First-principles data

B2GP-PLYP-D3(BJ)//ωB97X-D3(BJ) gives the gas-phase dissociative ionization e⁻ + InCl2(SMe) → InCl2 + SMe⁺ + 2 e⁻ (remark: not checked against measurements) a thermochemical threshold energy at 0 K of 11.91 eV.

r2SCAN-D4//ωB97X-D3(BJ) predicts that the electron-induced dipolar dissociation of gaseous RuF(OH) into RuF⁺ and OH⁻ (remark: not checked against measurements) has a thermochemical threshold energy at 0 K of 10.82 eV.